Simulation summary

r2SCAN meta-GGA predicts that orthorhombic Ba2ScNbO6 in #25 (+2.4% isotropic strain within the (010) plane) has an E_strained − E_unstrained of 12.17 meV per atom and an avg. in-plane stress (+ = tension) of 5.693 GPa.